Computed values

- SiO2(101) (α-cristobalite, single SiOH: 4.9 nm⁻²), C atom (in C4H10AlO4; bonded to 2 H, O and Al) of the adsorbed product of the step O-AlMe(OiPr)* + O3 → O-Al(OiPr)(CH2-OOOH)* (earlier: AlMe2(OiPr) monomer binds at O-H and loses Me as CH4), coverage 0.61 per nm²: r2SCAN ΔSCF on r2SCAN+rVV10 geometries (remark: its lab check passed, but had no case like this; the product may have lower forms) C 1s XPS peak position on a binding-energy scale zeroed at the adsorbate-free surface's vacuum level and calibrated with one measured line 291.02 eV
- 1 ML H(fcc)/Ru(0001), C atom (bonded to H and 2 N; C-N 1.33 to 1.35 Å) of intact adsorbed 1,2,4-triazole, coverage 0.99 per nm²: r2SCAN ΔSCF on r2SCAN+rVV10 geometries (remark: its lab check passed, but had no case like this) Fermi-referenced C 1s XPS binding energy calibrated to a single measured peak 285.95 eV
- hydroxylated alpha-phase Al2O3 (0001) with 15.3 × 10¹⁴ bridging OH groups per cm², C atom (in CH3O3S; bonded to 3 H and S) of the adsorbed product of the step OH* + MeSO3H → O3SMe* + H2O, coverage 0.73 per nm²: r2SCAN ΔSCF on r2SCAN+rVV10 geometries (remark: its lab check passed, but had no case like this; the product may have lower forms) C 1s XPS peak position on a binding-energy scale zeroed at the adsorbate-free surface's vacuum level and calibrated with one measured line 289.81 eV
- hydroxylated m-HfO2(-111) slab with 2.3 singly coordinated and 2.3 bridge-bonded OH groups per nm² of surface, C atom (bonded to 2 H, O and C) of intact adsorbed EtOH, coverage 0.76 per nm²: r2SCAN ΔSCF on r2SCAN+rVV10 geometries (remark: its lab check passed, but had no case like this) C 1s XPS peak position on a binding-energy scale zeroed at the adsorbate-free surface's vacuum level and calibrated with one measured line 291.52 eV
- Mo(110) with one threefold-site O atom per two top-layer Mo atoms (2×1 periodicity), C atom (in C4H9S; bonded to 3 H and C) of reacted BuSH (split into C4H9S (on Mo) and H (on Mo)), coverage 0.89 per nm²: RPBE ΔSCF on r2SCAN+rVV10 geometries (remark: its lab check passed, but had no case like this; other products may be lower; the hole is probably overscreened in this small cell) Fermi-referenced C 1s XPS binding energy calibrated to a single measured peak 284.82 eV
- (2×1)-reconstructed Si(100) surface with one Si–OH and one Si–H per dimer, all Si–OH on the same side of the row, C atom (in C5H2F6O2; bonded to O and 2 C, and to Si of the surface) of reacted hexafluoroacetylacetone (enol) (inserted into a surface Si-Si bond), coverage 0.85 per nm²: r2SCAN ΔSCF on r2SCAN+rVV10 geometries (remark: its lab check passed, but had no case like this; other products may be lower) C 1s XPS peak position on a binding-energy scale zeroed at the adsorbate-free surface's vacuum level and calibrated with one measured line 291.28 eV
- clean Si-Co-Si trilayer-terminated CoSi2(111), C atom (bonded to 2 H, N and C; one of 2 alike) of intact adsorbed SiH3(NEt2), coverage 0.91 per nm²: PBEsol ΔSCF on r2SCAN+rVV10 geometries (remark: its lab check passed, but had no case like this; at best metastable, as a reacted form is lower) Fermi-referenced C 1s XPS binding energy calibrated to a single measured peak 285.68 eV